monoclinic SmMoO4 (C2/c) | r2SCAN+U | volume 12 Å³/atom
tetragonal YBiO2Br2 (P4mm) | r2SCAN+rVV10 | volume 20 Å³/atom
orthorhombic ZrNbNi (Pnma) | DFT (r2SCAN) | volume 17 Å³/atom
Na5LiSb2 (P-6m2) | DFT (r2SCAN) | volume 28 Å³/atom